nucleophilic cleavage of the Si–Br bond in Si(SiH₃)₃–Br (a cluster model for Si following a halogen etch) by the F⁻ anion in aqueous media (4 further explicit waters, etchant at 1 mol/L, associative path) was studied in ωB97M-V/SMD//B3LYP-D4 (remark: this method missed its lab check), where its ΔE_elec of the intermediate (adduct) vs. separated reactants equals -108.0 kJ/mol and its electronic energy of the post-reaction complex with respect to the separated reactants equals -108.5 kJ/mol.